According to transition-state theory on optB88-vdW//r2SCAN+rVV10, H2 adsorbed on amorphous Si3N4 with 4.3 NH2 and 4.3 NH per nm², carrying the product of N-H* + MoOF4 → N-MoOF3* + HF (1.16 nm² cell) (remark: not checked against measurements; one patch of a glass that a learned potential made; the slab has a lower form) has a log10 of the rate constant of molecular desorption in s⁻¹ (150 °C) of 12.8, a log10 of the rate constant of molecular desorption in s⁻¹ (250 °C) of 12.8, a log10 of the rate constant of molecular desorption in s⁻¹ (350 °C) of 12.9 and a log10 of the rate constant of molecular desorption in s⁻¹ (450 °C) of 12.8. According to transition-state theory on rev-vdW-DF2//r2SCAN+rVV10, a full inhibitor layer of aniline (bound by aniline → aniline*) on amorphous HfO2 bearing 6.7 fluorine atoms per square nanometer (3.3 molecules per nm² in a 1.19 nm² surface cell) (remark: r2SCAN+rVV10 missed its lab check on layers' densities and losses; one patch of a glass that a learned potential made; the slab has a lower form) has a log10 of the rate constant of molecular desorption in s⁻¹ (150 °C) of 8.5, a log10 of the rate constant of molecular desorption in s⁻¹ (250 °C) of 10.3, a log10 of the rate constant of molecular desorption in s⁻¹ (350 °C) of 11.4 and a log10 of the rate constant of molecular desorption in s⁻¹ (450 °C) of 12.2. At the transition-state theory on optB88-vdW//r2SCAN+rVV10 level, bis(tert-butylimido)bis(dimethylamido)molybdenum adsorbed on a full inhibitor layer of butylphosphonic acid (bound by BuPO3H2 → PC4H10O3* + ½ H2; 5.6 per nm²) on pristine TiN(100) (surface cell area 1.78 nm²) (remark: not checked against measurements; its electronic state is in doubt; with estimated vibrations) shows a log10 of the rate constant of molecular desorption in s⁻¹ (150 °C) of 11.3 and a log10 of the rate constant of molecular desorption in s⁻¹ (250 °C) of 12.9. At the transition-state theory on optB88-vdW//r2SCAN+rVV10 level, bis(ethylcyclopentadienyl)ruthenium adsorbed on a full inhibitor layer of hexanethiol (bound by HexSH → C6H13S* + ½ H2; 6.1 per nm²) on bare Cu(111) (1.48 nm² cell) (remark: not checked against measurements; with estimated vibrations) shows a log10 of the rate constant of molecular desorption in s⁻¹ (150 °C) of 12.7. At the transition-state theory on ωB97M-V//r2SCAN+rVV10 level, HfCl4 adsorbed on a full inhibitor layer of acetylacetone (enol) (bound by Hacac + OH* → C5H7O2* + H2O; 3.0 per nm²) on hydroxylated m-ZrO2(-111) surface (4.5 bridging OH/nm²) (surface cell area 1.33 nm²) (remark: not checked against measurements; the adsorbed precursor has a lower state, perhaps behind a barrier; with estimated vibrations) shows a log10 of the rate constant of molecular desorption in s⁻¹ (150 °C) of 12.8. At the transition-state theory on rev-vdW-DF2//r2SCAN+rVV10 level, tetrakis(tert-butoxo)hafnium adsorbed on a full inhibitor layer of bis(dimethylamino)dimethylsilane (bound by SiMe2(NMe2)2 + H* → SiC4H12N* + C2H7N; 2.1 per nm²), less one molecule per cell, on OH-terminated amorphous SiO2 (4.1 OH nm⁻²) (surface cell area 1.45 nm²) (remark: not checked against measurements; crowded by its periodic images; one patch of a glass that a learned potential made; the reference layer relaxed to a lower form; the slab has a lower form; with estimated vibrations) shows a log10 of the rate constant of molecular desorption in s⁻¹ (150 °C) of 11.5. At the transition-state theory on HSE06-D3(BJ)//r2SCAN+rVV10 level, SiH4 adsorbed on Si(100)-(2×1), with one H on each dimer atom (1.18 nm² cell) (remark: not checked against measurements) shows a log10 of the rate constant of molecular desorption in s⁻¹ (150 °C) of 11.7, a log10 of the rate constant of molecular desorption in s⁻¹ (250 °C) of 12.1, a log10 of the rate constant of molecular desorption in s⁻¹ (350 °C) of 12.4 and a log10 of the rate constant of molecular desorption in s⁻¹ (450 °C) of 12.6. At the transition-state theory on HSE06-D3(BJ)//r2SCAN+rVV10 level, WF6 adsorbed on a full inhibitor layer of bis(dimethylamino)dimethylsilane (bound by SiMe2(NMe2)2 + H* → SiC4H12N* + C2H7N; 1.8 per nm²) on OH-terminated amorphous Al2O3 (7.2 OH nm⁻²) (surface cell area 1.11 nm²) (remark: not checked against measurements; one patch of a glass that a learned potential made; the slab has a lower form; with estimated vibrations) shows a log10 of the rate constant of molecular desorption in s⁻¹ (250 °C) of 13.0. According to transition-state theory on optB88-vdW//r2SCAN+rVV10, HfI4 adsorbed on a full inhibitor layer of acetic acid (bound by AcOH → C2H3O2* + ½ H2; 7.6 per nm²), less one molecule per cell, on bare Ru(0001) (1.57 nm² cell) (remark: not checked against measurements; with estimated vibrations) has a log10 of the rate constant of molecular desorption in s⁻¹ (150 °C) of 12.0. According to transition-state theory on optB88-vdW//r2SCAN+rVV10, bis(diethylamino)silane adsorbed on a full inhibitor layer of (dimethylamino)trimethylsilane (bound by SiMe3(NMe2) → SiC5H14N* + ½ H2; 2.0 per nm²) on bare Mo(110) surface (surface cell area 1.54 nm²) (remark: not checked against measurements; with estimated vibrations) has a log10 of the rate constant of molecular desorption in s⁻¹ (150 °C) of 10.9 and a log10 of the rate constant of molecular desorption in s⁻¹ (250 °C) of 12.4. According to transition-state theory on optB88-vdW//r2SCAN+rVV10, HfCl4 adsorbed on a full inhibitor layer of butylphosphonic acid (bound by BuPO3H2 + OH* → PC4H10O3* + H2O; 5.6 per nm²) on OH-covered Cu2O(100) (5.6 bridging OH per nm²), a model for native Cu oxide (surface cell area 1.43 nm²) (remark: not checked against measurements; with estimated vibrations) has a log10 of the rate constant of molecular desorption in s⁻¹ (150 °C) of 12.8. According to transition-state theory on r2SCAN+rVV10, tetrakis(ethylmethylamido)hafnium adsorbed on a full inhibitor layer of ethanol (bound by EtOH → C2H5O* + ½ H2; 6.7 per nm²), less one molecule per cell, on bare W(110) surface (surface cell area 1.48 nm²) (remark: not checked against measurements; the reference layer relaxed to a lower form; with estimated vibrations) has a log10 of the rate constant of molecular desorption in s⁻¹ (150 °C) of 11.7. At the transition-state theory on rev-vdW-DF2//r2SCAN+rVV10 level, tetrakis(dimethylamido)hafnium adsorbed on a full inhibitor layer of aniline (bound by aniline → C6H6N* + ½ H2; 4.3 per nm²) on pristine NiAl(110) (surface cell area 0.92 nm²) (remark: not checked against measurements; with estimated vibrations) shows a log10 of the rate constant of molecular desorption in s⁻¹ (150 °C) of 12.4.